Simulation summary

NiZrF6 (space group No. 225), (001) biaxial strain, ε = -1.5%
functional: r2SCAN
lowest zone-center optical phonon frequency (negative if imaginary): -82.79 cm^-1

Ca2AlF8 (space group No. 12), [100]–[010] shear strain: +4.5%
functional: PBEsol
lowest zone-center optical phonon frequency (negative if imaginary): 99.32 cm^-1

MnCu5 (space group Cmmm)
functional: PBEsol
lowest zone-center optical phonon frequency (negative if imaginary): 155.5 cm^-1

cubic perovskite BaMoO3 (space group Pm-3m), -3% uniaxial strain along [111]
functional: r2SCAN
lowest zone-center optical phonon frequency (negative if imaginary): 139.9 cm^-1

NbCu4 (space group No. 87)
functional: HSE06
lowest zone-center optical phonon frequency (negative if imaginary): 131.1 cm^-1

GdFe2Si2 (space group I4/mmm)
functional: PBEsol
lowest zone-center optical phonon frequency (negative if imaginary): 137.9 cm^-1

Rh3PtGa2 (space group No. 164)
functional: r2SCAN
lowest zone-center optical phonon frequency (negative if imaginary): 104.8 cm^-1

SnGe5S2Te4 (space group No. 8), -2% [100] uniaxial strain
functional: r2SCAN
remark: doubtful: the cells may differ in a second way, such as a distortion that only some of them made, so their differences needn't come from the stated change
lowest zone-center optical phonon frequency (negative if imaginary): 30.84 cm^-1

CoPt3Si8 (space group No. 221)
functional: vdW-DF2
lowest zone-center optical phonon frequency (negative if imaginary): 83.98 cm^-1

YLu3Sb2Se2 (space group No. 8), keeping the YLu3Sb2Te2 lattice
functional: SevenNet-0 (machine-learned potential)
lowest zone-center optical phonon frequency (negative if imaginary): 26.23 cm^-1

Sc3RhNi2 (space group P4/mmm)
functional: HSE06
lowest zone-center optical phonon frequency (negative if imaginary): 92.79 cm^-1

Ga5P4Sb (space group R3m)
functional: PET-MAD-S 1.6 (machine-learned potential)
lowest zone-center optical phonon frequency (negative if imaginary): 45.02 cm^-1

Ce4Mn4SiGe3 (space group I4mm), at 15 GPa
functional: PBEsol
lowest zone-center optical phonon frequency (negative if imaginary): 58.12 cm^-1

BaO3 (space group No. 41), under 5 GPa pressure
functional: r2SCAN
lowest zone-center optical phonon frequency (negative if imaginary): -39.33 cm^-1
direction-averaged optical dielectric constant: 3.115
directionally averaged long-wavelength refractive index: 1.765

TiWCoCu (space group No. 47)
functional: MACE-MPA-0 (machine-learned potential)
lowest zone-center optical phonon frequency (negative if imaginary): 81.42 cm^-1

2H-VS2
functional: r²SCAN+rVV10
lowest zone-center optical phonon frequency (negative if imaginary): 31.18 cm^-1